First-principles data

Formula, Symmetry, System, Theory, ΔV/V [%]
Bi3In5, "I4/mcm, no. 140", under 4 GPa, r2SCAN, -7.329
MoSi7C8, "R3m, no. 160", under 2 GPa, PBE, -0.920
ordered AlP0.5As0.5, "R3m, no. 160", under 6 GPa, PBEsol, -6.387
VNb4C5, "R-3m, no. 166", under 6 GPa, PBEsol, -1.797
AlIn2ScO6, "R3, no. 146", under 5 GPa, PBEsol, -2.562
NiCu7In4, P-3m1, at 4 GPa, r2SCAN, -3.026
SnSi2CGe2, "P3m1, no. 156", under 15 GPa, r2SCAN, -12.42
CdSiN2, "R3m, no. 160", under 16 GPa, PBE, -9.181